amorphous InZnO_x (In/Zn = 5/1), In atom (bonded to 5 O; to 6 O without the defect; 3.30 Å from the defect) at interstitial H (charge -1; as H on metal; nearest metals Zn at 1.7 Å, In at 2.2 Å, In at 2.4 Å, Zn at 3.1 Å and In at 3.1 Å) / LAK on r2SCAN geometries (remark: such values missed their lab check, which had only other elements; a learned potential made the glass; usually not the lowest form at this charge; includes a lasting rearrangement of the glass; the sign means little, as η is near 1) / ¹¹⁵In quadrupolar coupling constant C_Q: -240 MHz
amorphous InGaZnO_x (In/Ga/Zn molar ratio 10/1/1), In atom (bonded to 5 O; to 6 O without the defect; 3.87 Å from the defect) at interstitial H (charge -1; as H on metal; nearest metals In at 1.7 Å, Zn at 2.2 Å, Ga at 3.0 Å, In at 3.1 Å and In at 3.5 Å) / HSE06 on r2SCAN geometries (remark: such values missed their lab check, which had only other elements; a learned potential made the glass; usually not the lowest form at this charge; includes a lasting rearrangement of the glass; the sign means little, as η is near 1) / ¹¹⁵In quadrupolar coupling constant C_Q: -352 MHz
amorphous InGaO_x (In/Ga = 2/1), In atom (bonded to 6 O; 3.75 Å from the defect) at an O vacancy (charge +2; the missing O was bonded to 2 In and 1 Ga; nearest metals Ga at 2.0 Å, In at 2.3 Å, In at 2.6 Å, Ga at 2.9 Å and Ga at 3.7 Å) / r²SCAN (remark: such values missed their lab check, which had only other elements; a learned potential made the glass) / ¹¹⁵In quadrupolar coupling constant C_Q: -228 MHz / electric-field-gradient (EFG) asymmetry η: 0.64
amorphous InGaZnO_x (In/Ga/Zn molar ratio 3/1/1), In atom (bonded to 6 O; 3.67 Å from the defect) at an O vacancy holding two H (charge 0; as two H on metals; the missing O was bonded to 4 In; nearest metals In at 2.1 Å, In at 2.2 Å, In at 2.4 Å, In at 2.6 Å and In at 3.8 Å) / HSE06 on r2SCAN geometries (remark: such values missed their lab check, which had only other elements; a learned potential made the glass; the structure isn't a minimum in HSE06) / ¹¹⁵In quadrupolar coupling constant C_Q: -217 MHz
amorphous InGaO_x (In/Ga = 1/1), In atom (neighbours O at 2.12, 2.14, 2.15 and 2.23 Å; H at 1.80 Å; nearest metal In at 3.24 Å; 1.8 Å from the defect) at an O vacancy holding two H (charge 0; as two H on metals; the missing O was bonded to 2 In and 2 Ga; nearest metals Ga at 2.2 Å, Ga at 2.2 Å, In at 2.3 Å, In at 2.8 Å and In at 3.4 Å) / LAK on r2SCAN geometries (remark: such values missed their lab check, which had only other elements; a learned potential made the glass) / ¹¹⁵In quadrupolar coupling constant C_Q: 263 MHz / electric-field-gradient (EFG) asymmetry η: 0.82
amorphous InGaO_x (In/Ga = 3/1), In atom (neighbours O at 2.12, 2.15, 2.18, 2.26 and 2.34 Å; H at 1.90 Å; nearest metal In at 3.22 Å; 1.9 Å from the defect) at two interstitial H from a split H2 (charge 0; as one H on metal and a hydroxyl; the metals nearest to either H are In at 1.9 Å, In at 2.4 Å, Ga at 2.4 Å, In at 2.5 Å and In at 2.9 Å) / r²SCAN (remark: such values missed their lab check, which had only other elements; a learned potential made the glass) / ¹¹⁵In quadrupolar coupling constant C_Q: 106 MHz / electric-field-gradient (EFG) asymmetry η: 0.47
amorphous InZnO_x (In/Zn = 2/1), In atom (bonded to 4 O; to 5 O without the defect; 2.24 Å from the defect) at an O vacancy (charge 0; the missing O was bonded to 3 In and 1 Zn; nearest metals In at 1.2 Å, In at 2.2 Å, In at 2.4 Å, Zn at 2.6 Å and In at 3.6 Å) / HSE06 on r2SCAN geometries (remark: such values missed their lab check, which had only other elements; a learned potential made the glass; it may ionize in a larger cell) / ¹¹⁵In quadrupolar coupling constant C_Q: -195 MHz
amorphous InGaZnO_x (In/Ga/Zn molar ratio 3/2/1), In atom (bonded to 5 O; 3.42 Å from the defect) at an O vacancy (charge +2; the missing O was bonded to 1 In and 2 Ga; nearest metals Ga at 1.7 Å, In at 2.4 Å, Ga at 2.9 Å, Ga at 3.0 Å and In at 3.4 Å) / HSE06 on r2SCAN geometries (remark: such values missed their lab check, which had only other elements; a learned potential made the glass; includes a lasting rearrangement of the glass) / ¹¹⁵In quadrupolar coupling constant C_Q: -79 MHz
amorphous In-Zn oxide (In:Zn = 1:1), In atom (neighbours O at 2.09, 2.14, 2.17, 2.23 and 2.46 Å; H at 1.83 Å; nearest metal Zn at 2.80 Å; 1.83 Å from the defect) at an O vacancy holding two H (charge 0; as two H on metals; the missing O was bonded to 3 In and 1 Zn; nearest metals Zn at 1.9 Å, In at 2.1 Å, In at 2.2 Å, In at 2.8 Å and In at 3.0 Å) / r²SCAN (remark: such values missed their lab check, which had only other elements; a learned potential made the glass; the sign means little, as η is near 1) / ¹¹⁵In quadrupolar coupling constant C_Q: 218 MHz / electric-field-gradient (EFG) asymmetry η: 0.97